{"formula": "oxygen at an interfacial interstitial position in the TiSi(010)/Si(110) contact", "case": "1.59·10¹⁴ at./cm²", "xc": "r2SCAN meta-GGA", "remark": "a nearly equal site gives another shift; the contact is strongly strained; an idealized interface; this method failed its lab check", "energy relative to the main interface site (as an interstitial, in the interior of Si) [eV]": 0.38, "energy relative to the main interface site (as an interstitial, in the interface) [eV]": 0.00, "energy relative to the main interface site (as an interstitial, in the interior of TiSi) [eV]": 1.69, "energy relative to the main interface site (in place of Si, in the interior of TiSi) [eV]": 1.73}
{"formula": "cubic MgAl2O4(111)/hexagonal MoSe2(0001) heterostructure", "xc": "r2SCAN+rVV10 with HSE06 band edges", "valence offset (film less substrate) [eV]": -0.49, "conduction offset (film less substrate) [eV]": 5.38}
{"formula": "rhombohedral Sb(0001)/hexagonal CdSe(0001)A", "xc": "r2SCAN+rVV10 with HSE06 band edges", "remark": "this method failed a lab check: a barrier's change between two metals on one substrate", "electron barrier [eV]": 0.52, "hole barrier [eV]": 0.93}
{"formula": "CaAu5 in contact with 4H-SiC(0001)", "xc": "r2SCAN meta-GGA", "interface energy [J/m²]": 1.52}
{"formula": "NbCr2 in contact with α-Ga2O3(0001)", "xc": "r2SCAN with HSE06 band edges", "remark": "this method failed its lab check", "electron barrier [eV]": 0.39, "hole barrier [eV]": 4.24}
{"formula": "monoclinic Y2GeO5(110) grown on orthorhombic Rb2P3(111)", "xc": "r2SCAN+rVV10", "work of separation [J/m²]": 0.60, "shortest distance across [Å]": 2.36, "interface dipole [eV]": 2.13}
{"formula": "Bi_Si at the C54-TiSi2(010)/Si(001) interface", "case": "1.35·10¹⁴ at./cm²", "xc": "r2SCAN meta-GGA", "remark": "an idealized interface; this method failed its lab check", "shift of the electron barrier (doped less clean) [eV]": -0.09}
{"formula": "Ru3Pd gate electrode on a-ZrO2", "xc": "r2SCAN with HSE06 band edges", "remark": "a learned potential made the glass; doubtful", "hole barrier [eV]": 3.374}
{"formula": "cubic CuBr(110)/cubic Si(110) heterostructure, lattice match 3", "xc": "HSE06 hybrid DFT", "remark": "this method missed its lab check", "valence offset (film less substrate) [eV]": -0.50, "conduction offset (film less substrate) [eV]": 0.55}
{"formula": "InBi on H-terminated diamond(110)", "xc": "r2SCAN meta-GGA", "interface energy [J/m²]": -0.43}
{"formula": "LuB2 on Si(110)", "xc": "r2SCAN meta-GGA", "interface energy [J/m²]": 1.21}
{"formula": "I4/mcm W5Si3(100) on P4/nmm BaHI(001)", "xc": "r2SCAN+rVV10 with HSE06 band edges", "remark": "this method failed a lab check: a barrier's change between two metals on one substrate", "electron barrier [eV]": 1.43, "hole barrier [eV]": 2.07}